Computed values

| Formula | Symmetry | Theory | Remark | Energy of formation [eV per atom] |
|---|---|---|---|---|
| AgCu$_{2}$InSe$_{4}$ | I$\bar{4}$2m, #121 | PBEsol | - | -0.22 |
| RbNbS$_{3}$ | Cmc2$_{1}$, #36 | r2SCAN-L | doubtful: it includes the strain energy of another functional's geometry | -1.27 |